[DFT (r2SCAN)] AsCoZr2 (space group P2_1/m, No. 11), (111) surface plane: surface energy γ = 1.5 J m-2
[DFT (r2SCAN)] BaCu3O4 (space group Cmmm, No. 65) (remark: the crystal is unstable): ΔE for O2 release = 2.97 eV per molecule
[DFT (r2SCAN)] YZrSn (space group P4/nmm): average volume per atom = 26 A^3/atom
[hybrid DFT (HSE06)] FMoO4Sm (space group P2_1/c, No. 14): average volume per atom = 15 A^3/atom
[DFT (r2SCAN)] F6NaNiTl (space group P-31c, No. 163), (0001) surface plane (remark: may be polar): surface energy γ = 0.6 J m-2
[DFT (r2SCAN)] Ge6NaRh4 (space group I-42m, No. 121): average formation energy E_f for a vacancy set = 1.77 eV
[hybrid DFT (HSE06)] La3O6Sn (space group R-3, No. 148): calculated band gap = 3.3 eV
[hybrid DFT (HSE06)] O7STe2 (space group Pmn2_1, No. 31): calculated minimum direct band gap = 5.03 eV
[evGW0] O4SnZr (space group P2/c, No. 13): calculated band gap = 5.9 eV
[hybrid DFT (HSE06)] alpha-ScO(OH) (space group Pnma): calculated band gap = 6.6 eV
[DFT (r2SCAN)] BeGe2N4Zn (space group I-4, No. 82), neutral nitrogen monovacancy: vacancy-induced change in total magnetic moment = 1 μ_B
[DFT (r2SCAN)] Co4Ga13 (space group C2/m, No. 12), (20-1) surface plane, spin polarization neglected: surface energy γ = 0.8 J m-2
[DFT (r2SCAN)] CuHgInTe3 (space group C222_1, No. 20): net magnetization = 0.0 μB/atom
[DFT (r2SCAN)] LiWO3 (space group R3c): ΔE_f = -2.3 eV per atom
[DFT (r2SCAN)] Li5Cu2Ni3O10 (space group P-1), (-111) surface: surface energy γ = 1.2 J m-2
[vdW-DF-cx] BiInTe (space group Pnma, No. 62): density = 7.51 g/cm3, energy above the convex hull of competing phases = 7 meV per atom